Calculated properties

r2SCAN+rVV10 predicts that Y3Bi2Sb (yttrium bismuth antimonide) (P-3m1, trigonal) has a ratio of absorption cross-section to particle volume for a small sphere suspended in water at wavelengths of 400 to 700 nm of 12 μm²/μm³ and a ratio of absorption cross-section to particle volume for a small sphere suspended in water at wavelengths of 700 to 1350 nm of 4.2 μm²/μm³.
r2SCAN+rVV10 predicts that Ni3PdTe8 (nickel palladium telluride) (C2/m, monoclinic) has a plasma energy ħω_p of 4.24 eV, an RMS Fermi velocity of 5.67 ×10⁵ m/s, a ρλ of 16.3 ×10⁻¹⁶ Ω m², an ωp,min of 3.75 eV, a highest plasma frequency ωp in any direction of 4.47 eV and a ρ × λ (best axis) of 15.0 ×10⁻¹⁶ Ω m².
r2SCAN+U predicts that CaScCr2O8 (I-4m2) has an EFG Vzz (Ca) of 1.60 ×10²¹ V/m², an asymmetry parameter of the electric field gradient at Ca of 0.00, a magnitude of the Ca quadrupole coupling constant of 1.58 MHz, a highest nuclear quadrupole resonance frequency of calcium of 0.338 MHz, an EFG Vzz (Sc) of 3.64 ×10²¹ V/m² and an asymmetry parameter of the electric field gradient at Sc of 0.00.
r2SCAN predicts that Au7Zn2 intermetallic (P-3m1, trigonal) has an electron occupation of the 5d subshell per gold atom of 9.8, a centroid of the occupied Au 5d PDOS (EF = 0) of -4.58 eV, an electron occupation of the 3d subshell per zinc atom of 10 and a centroid of the occupied Zn 3d PDOS (EF = 0) of -7.79 eV.
r2SCAN gives Zr2Cu4Zn5 (Fmmm) an electron occupation of the 4d subshell per zirconium atom of 3.5, a centroid of the occupied Zr 4d PDOS (EF = 0) of -2.06 eV, an electron occupation of the 3d subshell per copper atom of 9.7, a centroid of the occupied Cu 3d PDOS (EF = 0) of -3.52 eV, an electron occupation of the 3d subshell per zinc atom of 10 and a centroid of the occupied Zn 3d PDOS (EF = 0) of -7.59 eV.
GW (G0W0@HSE06) predicts that ScTi2O5 (scandium titanium oxide) (Cc, monoclinic) has a calculated bandgap of 1.72 eV.
r2SCAN+rVV10 gives BiIn2Te3 (bismuth indium telluride) (Immm, orthorhombic) a spectral extent of optical hyperbolicity of 0.00 eV and a ⟨ε2^inter⟩ (800–2500 nm) of 38.
r2SCAN gives ScMoAl intermetallic (Imma, orthorhombic) a position of the reflectivity dip of 410 nm and a dip reflectance of 49 %.
r2SCAN+rVV10 predicts that K3Dy3US8 (potassium dysprosium uranium sulfide) (R-3m, rhombohedral) has a shortest U–S bond length of 2.72 Å, a shortest Dy–S bond length of 2.74 Å and a shortest K–S bond length of 3.18 Å.
r2SCAN predicts that Mn2CuSb3 (manganese copper antimonide) (P-4m2, tetragonal) has a mean atoms-in-molecules (AIM) basin volume for Mn of 13.1 Å3, a mean atoms-in-molecules (AIM) basin volume for Cu of 14.5 Å3 and a mean atoms-in-molecules (AIM) basin volume for Sb of 25.0 Å3.
r2SCAN predicts that SrNi2Ti2O7 (strontium nickel titanium oxide) (Fmm2, orthorhombic) has a paramagnetic Curie–Weiss temperature of -300 K.
r2SCAN gives Mg2Rh2Zn3 intermetallic (C2/m, monoclinic) a mean Bader charge on magnesium atoms of 1.55 e, a mean Bader charge on rhodium atoms of -1.57 e and a mean Bader charge on zinc atoms of 0.01 e.
r2SCAN+rVV10 predicts that Ba3Ag2Te4 (C2/m) has a shear modulus G of 17.4 GPa, a Young's modulus of 44.9 GPa, a Poisson's coefficient ν of 0.29, a mass density of 6.09 g cm⁻³, a bulk modulus under hydrostatic loading of 35.4 GPa and a universal elastic anisotropy (AU) of 0.52.
r2SCAN gives SrAu2F8 (strontium gold fluoride) (Pnnm, orthorhombic) an electron effective mass m* of 6.10 mₑ.
r2SCAN+U+rVV10 predicts that Fr2MnBr4 (francium manganese bromide) (P21/m, monoclinic) has a b-axis hole mass mh,b of 1.6 mₑ, a hole effective mass along [10−1] of 18 mₑ and a hole effective mass along a direction 20° from [101] of 29 mₑ.
r2SCAN gives CeDyS3 (cerium dysprosium sulfide) (Pnma, orthorhombic) an electron occupation of the 5d subshell per cerium atom of 1.8, an electron occupation of the 4f subshell per cerium atom of 1.2, an occupied Ce 4f band center relative to the valence band maximum of -0.36 eV, an electron occupation of the 5d subshell per dysprosium atom of 1.8, an electron occupation of the 3p subshell per sulfur atom of 4.7 and an occupied S 3p band center relative to the valence band maximum of -3.13 eV.